DFT results

Crystal & Symmetry & System & Method & Remark & Formation energy [eV/atom] \\
\hline
Al1 Pt2 Y1 & P6$_{3}$/mmc, No. 194 & - & DFT (LDA) & doubtful: it includes the strain energy of another functional's geometry & -1.18 \\
CoTeMoO6 & P21212 & sheet, 1 layer & r²SCAN+rVV10 & not the ground state & -1.55 \\
B1 C2 Fe3 Sc6 Zn3 & C2/m, No. 12 & - & DFT-r2SCAN & - & -0.33 \\
Ca4 Po3 Te1 & Pm-3m, No. 221 & - & PET-MAD-S 1.6 (machine-learned potential) & - & -1.70 \\
Au1 Cu1 Ni2 Te8 & C2/m, No. 12 & - & DFT (LDA) & doubtful: it includes the strain energy of another functional's geometry & 0.03 \\
Hf1 Se4 Te1 & P2/m, No. 10 & sheet, 1 ML & DFT (LDA) & doubtful: it includes the strain energy of another functional's geometry & -0.58 \\
Ga3 Mo1 Zr4 & I4/mcm, No. 140 & - & DFT-HSE06 & - & -0.52 \\
Hf1 O8 Si1 Sn2 & Immm, No. 71 & - & DFT-r2SCAN & - & -2.48 \\